Compound & Symmetry & System & Theory & Remark & Result \\
\hline
KScZr$_2$O$_6$ & Imm2 & - & r2SCAN-L & - & atomic volume 13 Å³ per atom \\
TaRhCu$_2$ & I4/mmm & - & PBEsol+SOC & doubtful: it includes the strain energy of another functional's geometry & formation energy -0.1 eV per atom \\
C54 TiGe$_2$ & Fddd & +1% biaxial strain in the (001) plane & r2SCAN & - & longest Ge bond length in the first coordination shell 2.954 Å; (001) out-of-plane strain -0.363 % \\
Bi$_2$Te$_3$ & P2$_1$/m & - & PBEsol & - & frequency of the lowest Γ-point optical mode (negative values denote imaginary frequencies) 32.73 1/cm \\